{"formula": "loss of one H atom from adsorbed AlH₃F to the Ru(0001) surface, leaving AlH₂F* and H*", "xc": "harmonic transition-state theory on RPBE//rev-vdW-DF2", "decadic logarithm of the forward rate coefficient in s⁻¹ at 200 °C": 12.8, "decadic logarithm of the forward rate coefficient in s⁻¹ at 300 °C": 12.9, "decadic logarithm of the forward rate coefficient in s⁻¹ at 400 °C": 13.0, "log10 of the backward rate constant in site⁻¹ s⁻¹ at 300 °C and unit coverages": 12.9}